formula	space group	system	functional	remark	result
oxygen-vacancy–hydrogen complex near the interface of an amorphous Al₂O₃ film on amorphous SiO₂	-	d_int = 5.2 Å (in a-Al₂O₃, from interface #1)	HSE06	one site in one model; includes a wider rearrangement of the stack; a lower structure may be missing; the passivant doesn't stay bonded at the defect; its depth differs with its charge; not checked against measurements	energy to release H to an interstitial site 2.1 Å into amorphous Al₂O₃, Fermi level at the VBM of amorphous Al₂O₃ 1.37 eV
ZnTe	-	substitutional antimony impurity at the zinc site (Sb_Zn), total spin moment of 1 μB in the +2 charge state and 0 μB in the +1 charge state	HISS + one-dimensional multiphonon theory with HSE06 coupling	other routes probably dominate; such values missed their lab check badly, and real capture can be far faster	hole trapping cross-section at room temperature, direct multiphonon mechanism, trap charge +1 before capture 2.2e-19 cm²
hydroxylated α-cristobalite SiO₂(101) (single silanols, 4.9 OH/nm²)	-	band of the O-H stretch of weakly hydrogen-bonded OH bonded to Si (one mode per cell) at the reacting site after the step O-HfCl3* + Me2NNH2 → O-HfCl2(NHNMe2)* + HCl (earlier: HfCl4 binds at O-H and loses Cl as HCl), computational cell 1.6 nm² in area	rev-vdW-DF2	not checked against measurements; the product may have lower forms	infrared band strength per cell for out-of-plane polarisation 4.6 km/mol
the reaction Al(N(CH3)2)(CH3)* → Al(N(CH3)2)* + CH3* on Al-terminated D023-ZrAl3(110)	-	-	r2SCAN+rVV10//rev-vdW-DF2	this method puts whole depositions too far uphill	ΔE of reaction with adsorbates at infinite separation 0.68 eV
phosphorus-doped oxide (PSG) with 1 P per 8 Si (Si₃₂P₄O₇₄ cell)	-	reaction P=O + H2 → P(H)-OH of one molecule with one P=O bond, one reaction site chosen for a low transition state: 1.45 Å double bond, attacked P 4-fold coordinated by O, doubly bonded O coordinated to 1 P	transition-state theory on r2SCAN+rVV10	not checked against measurements; the glass is a bond-switching model; other bonds change too; may be several orders of magnitude too high; the highest of 2 saddles; a higher saddle may lie on the way; no tunnelling or back reaction	log10 of the reaction rate constant k in s⁻¹ at 25 °C, starting from the molecular precursor state beside the bond -14.2; log10 of the rate in s⁻¹, normalized per bond, at the equilibrium gas loading for 1 bar and 25 °C -23.7
amorphous In-Ga-Zn-O (In:Ga:Zn = 1:1:2)	-	Zn atom (bonded to 5 O; to 4 O without the defect; 2.23 Å from the defect) at interstitial H (charge -1; as a hydroxyl; nearest metals Zn at 2.2 Å, In at 2.4 Å, Zn at 2.4 Å, Zn at 2.7 Å and Zn at 3.0 Å)	HSE06 on r2SCAN geometries	such values missed their lab check; a learned potential made the glass; it may ionize in a larger cell; metals trap two of the electrons, and in HSE06 such forms are almost never as stable as charge +1	electric quadrupole interaction constant C_Q(⁶⁷Zn) -6.3 MHz
Mg at the coincidence interface of Cu(111) with N-terminated wurtzite AlN(000-1)	-	most stable interstitial site, one solute atom per 0.72 nm², matched at 13:9 surface cells, rotated by 13.9°, AlN strained by -2.2% and -2.2%	r2SCAN	not checked against measurements; an idealized interface, with no sites tried inside the AlN; the cell's two interfaces act on each other across the thin layer	solute segregation energy, referenced to a substitutional site in bulk Cu (negative values favour segregation) -1.35 eV
an extra Sb atom in organosilicate glass (SiCOH) with one methyl group to three Si	-	Fermi level at mid-gap	r2SCAN	not checked against measurements; the glass is a bond-switching model	lowest-energy charge state 0.00 e
GaN	-	defect pair of a substitutional manganese impurity at the gallium site and the nitrogen vacancy (Mn_Ga–V_N), charge 0, spin 5/2, about Cs symmetry, nucleus: Ga with 4 N at 1.94 to 1.97 Å, 5.13 Å from the atom with the most spin	DD-PBE0 on HSE06 geometries	-	⁶⁹Ga nuclear quadrupole coupling eQV_zz/h 6.79 MHz; ∫(ρ↑ − ρ↓) dV over the atom's Voronoi cell 0.005 electrons
NiO (100) surface, no adsorbates	-	etch step *OH + *OH → *O + H2O(g) (H2O forming from OH and a neighbouring OH; once the site has reacted with 2 HF), periodic surface cell, 1.38 nm² in area	r2SCAN+rVV10	no Hubbard U; the initial surface may have a lower form; the reference surface relaxed to a lower form	ΔZPE for the step to the separated products -0.14 eV
ZrN	No. 225	free-standing [110] NW (diameter 1.07 nm), 24 atoms per unit cell, composition Zr₁₂N₁₂, T = 300 K, transport along the wire axis, projected onto atomic spheres	r2SCAN	magnetic here, unlike the bulk, perhaps spuriously	relative contribution of under-coordinated atoms to the ballistic conductance 59.0 %
amorphous In-Ga-Zn-O (In:Ga:Zn = 10:1:1)	-	O atom (bonded to 3 In and 1 Zn; 2.88 Å from the defect) at an O vacancy with one H 2.7 Å away (charge -1; as H on metal; the missing O was bonded to 3 In; the metals nearest to the vacant site are Ga at 1.6 Å, In at 2.1 Å, In at 2.1 Å, In at 2.2 Å and In at 3.9 Å)	LAK on r2SCAN geometries	such values missed their lab check; a learned potential made the glass; it may ionize in a larger cell; metals trap two of the electrons, and in HSE06 such forms are almost never as stable as charge +1	¹⁷O C_Q 2.57 MHz